First-principles data

At the DFT-r2SCAN level, K2Ta2WO9 [No. 156] shows a formation enthalpy of -2.74 eV per atom.
At the DFT-PBEsol level, Ta2Ni3P3 [No. 38] shows a formation enthalpy of -0.78 eV per atom.
According to DFT-r2SCAN, Li2PdAg2 [No. 166] has a formation enthalpy of -0.22 eV per atom.
According to r²SCAN+U, RhWO4 [Cmmm] has a formation enthalpy of -1.68 eV per atom.
At the DFT-PBEsol level, YRuSi [No. 62] shows a formation enthalpy of -0.85 eV per atom.
At the DFT-PBE level, Au3TlBi2 [No. 156] shows a formation enthalpy of -0.03 eV per atom.
According to r²SCAN+U+rVV10, AgMnBr3 [No. 148] has a formation enthalpy of -0.90 eV per atom.
At the DFT-r2SCAN level, ScOCl [R-3m] shows a formation enthalpy of -3.27 eV per atom. Experiment gives ScOCl (Pmmn) a formation enthalpy of -957.3 kJ/mol (298 K).
At the r²SCAN+D4 level, Bi3CdO5I [No. 4] shows a formation enthalpy of -1.21 eV per atom.
At the DFT-r2SCAN level, Ba2CuAsF2 [No. 160] shows a formation enthalpy of -2.49 eV per atom.
At the DFT-HSE06 level, LiZnBO3 [No. 15] shows a formation enthalpy of -2.18 eV per atom.
According to optB86b-vdW, CaSnI4 [Pmma] has a formation enthalpy of -1.06 eV per atom.
At the DFT-r2SCAN level, Sr2Pt3O8 [C2/m] shows a formation enthalpy of -1.49 eV per atom.
According to DFT-r2SCAN, La6WO12 [R-3] has a formation enthalpy of -3.50 eV per atom. In the lab, La6WO12 (phase not stated) shows a formation enthalpy of -6412 kJ/mol.
At the r²SCAN+rVV10 level, SnTe [Pm-3m] shows a formation enthalpy of 0.00 eV per atom. In experiments on SnTe (cubic, Fm-3m), the formation enthalpy is -61.1 kJ/mol.
At the DFT-r2SCAN level, ScRuSb [No. 62] shows a formation enthalpy of -0.76 eV per atom.